| Compound | Space group | Case | Theory | Remark | Relative energy vs. the Cm ordering with 50% heteroatomic pairs [meV/atom] |
|---|---|---|---|---|---|
| ordered Sn₀.₁₈₇₅Si₀.₃₁₂₅Ge₀.₅ | Cm | ordered, space group Cm, 54% unlike pairs | GGA-PBE | - | -2.779 |
| ordered WS₀.₇₅Se₁.₂₅ | Cm | ordered, space group Cm, 55% unlike pairs | GGA-PBE | doubtful: it includes the strain energy of another functional's geometry | -1.195 |